Simulation summary

Compound  Space group  System  Functional  Remark  Result
N-terminated B1 TiN(111) in contact with fcc aluminum (111)  -  bottom layer first, strain at most 3%, close-packed rows parallel  PBEsol  the same calculation in r2SCAN missed its lab check; an idealized interface  work of adhesion (between the lower TiN and the upper Al) 5.14 J/m²
gas-phase dissociative electron attachment e⁻ + AlMe(NEt2) → Al(NEt2) + CH3⁻  -  -  ωB97M-V//ωB97X-D3(BJ)  not checked against measurements  thermochemical threshold energy at 0 K 1.49 eV
amorphous InGaZnO₄  -  O atom (bonded to 1 In, 1 Ga and 1 Zn; 3.04 Å from the defect) at an O vacancy (charge 0; the missing O was bonded to 1 In, 1 Ga and 1 Zn; nearest metals Ga at 1.8 Å, In at 2.1 Å, Zn at 2.4 Å, Ga at 2.8 Å and Ga at 3.2 Å)  HSE06 on r2SCAN geometries  such values missed their lab check; a learned potential made the glass; it may ionize in a larger cell  quadrupole coupling C_Q of ¹⁷O 5.99 MHz
lone Ru adatom on the W-alloyed Ta(110) surface, with W in 25% of top-layer sites  -  -  PBEsol  the same calculation in r2SCAN+rVV10 missed its lab check on metal adatoms; the added element's arrangement is assumed  adsorption energy from the free atom (negative if bound) -7.839 eV
gallium phosphide  -  H–Zn defect pair (Hᵢ–Zn_Ga), charge 0, C3v symmetry, local vibrational mode: the 2nd highest of 4, a bend or wag of H across its bond to P, 2-fold degenerate  r2SCAN  less sure, as it changed much in a smaller cell  harmonic wavenumber 453 cm-1
the aqueous equilibrium [MoO4]²⁻ + C2H4O2 ⇌ [MoO3(C2H3O2)(OH)]²⁻  -  ligand, in any protonation state: acetate  ωB97M-V/SMD//B3LYP-D4 with no outer waters  not checked against measurements, and ωB97M-V/SMD's mean absolute error on binding constants is 8.1 log units  log10 of the equilibrium constant at 25 °C -2.5; standard Gibbs energy of reaction at 25 °C 14.0 kJ/mol
β-Ga2O3  C2/m  Ti on Ga's site next to a vacancy of Ga, charge 0, spin 1, on the Ga site with 4 O at a mean 1.84 Å and the Ga site with 4 O at a mean 1.84 Å, about C2h symmetry, nucleus: Ga with 6 O at 1.92 to 2.08 Å, 1.98 Å from the atom with the most spin, mean of 4 alike  r2SCAN on HSE06 geometries  the isotropic part lacks core polarization; in a test radical the isotropic part was over 25% off the all-electron value  isotropic ⁶⁹Ga hyperfine coupling a -45.4 MHz; axial ⁶⁹Ga hyperfine coupling b (A∥ = a + 2b) -0.28 MHz
CaIn  I4/mmm, no. 139  relaxed using the r2SCAN functional  HSE06 + Boltzmann transport with a constant mean free path  the same calculation in r2SCAN missed its lab check; a component's sign depends on the scattering that is assumed; so anisotropic that a polycrystal's value can lie far from the mean  ordinary weak-field Hall coefficient at 295 K (negative if electron-like) (field along a) 2.98 ×10⁻¹⁰ m³/C; ordinary weak-field Hall coefficient at 295 K (negative if electron-like) (field along c) 4.98 ×10⁻¹⁰ m³/C; ordinary weak-field Hall coefficient at 295 K (negative if electron-like) (averaged over directions) 3.65 ×10⁻¹⁰ m³/C
amorphous SiO₂ with a surface OH concentration of 4.1 × 10¹⁴ cm⁻²  -  etch step (*O)SiF3 + COF2(g) → *OCOF + SiF4(g) (COF2 breaking the last Si-O back bond; once the site has reacted with 2 HF), Si site with initial Si-F bond lengths of 1.56, 1.57 and 1.57 Å and Si-O of 1.60 Å, cleavage of the 1.60 Å bond, 1.45 nm² surface cell  r2SCAN+rVV10  one patch of a glass that a learned potential made; one site of one small amorphous model; the surface is metastable, as it has a lower form  highest occupied level of the slab (after the step, with any gaseous product gone, relative to vacuum) -7.92 eV; lowest unoccupied level of the slab (after the step, with any gaseous product gone, relative to vacuum) -1.66 eV; change in the cell's outward dipole (after the step, with any gaseous product gone, from the surface before the step) 0.06 e Å
molybdenum  Im3̄m, no. 229  Zn replacing Mo at the peak of the γ-surface path for a 1/2[111̄] displacement on (112)  r2SCAN  -  Bader charge of Zn (on the site nearest the fault plane) -0.25 e; distance from Zn to its nearest atom (on the site nearest the fault plane) 2.674 Å; Bader charge of Zn (far from the fault) -0.15 e; distance from Zn to its nearest atom (far from the fault) 2.756 Å; relaxation volume (far from the fault) -1.6 Å³
TiCl₄ on pristine WC(0001) with an outermost W layer  -  coverage 1.14 per nm², reacted: split into TiCl2 (on W) and 2 × Cl (on W), 2 Ti-Cl bonds opened  rev-vdW-DF2  the same calculation in r2SCAN+rVV10 missed its lab check; other products may be lower  reactive adsorption energy from the gas (negative if exothermic) -3.75 eV
*AlH₃Br + *TaBr₄ → *TaHBr₄ + *AlH₂Br on Al-terminated Al₃Ta(110)  -  -  r2SCAN+rVV10//rev-vdW-DF2  this method puts whole depositions too far uphill  reaction energy (each species adsorbed separately) 0.08 eV
one H trapped in an O vacancy in amorphous In₂O₃  -  EF = CBM, chemical-potential references ½O₂, ½H₂  HSE06  a learned potential made the glass; not checked against measurements; only 7 of 21 sites gave a value; some of its traps are shallow in r2SCAN, and may ionise in a larger cell  standard deviation over sites of the formation energy (charge -1) 0.48 eV
rhodium  Fm3̄m, no. 225  gallium replacing rhodium at the pure edge (1/2)⟨110⟩ dislocation, b = 1/2⟨110⟩, ξ ∥ ⟨112⟩, (111) glide plane, defect repeated periodically every 9.3 Å along the line  r2SCAN on PBEsol geometries  this method missed its lab check in other metals  binding energy to the dislocation (positive if they attract) 0.32 eV
zinc telluride  F4̄3m, no. 216  (110) antiphase boundary, after in-plane rigid-body translation from the ideal structure, hole concentration 10×10²⁰ cm⁻³  r2SCAN  not checked against measurements  fault energy 978 mJ/m²
gas-phase DI channel e⁻ + TeHBr → 2e⁻ + TeH⁺ + Br  -  -  CCSD(T)//ωB97X-D3(BJ)  not checked against measurements  thermochemical threshold energy at 0 K 10.98 eV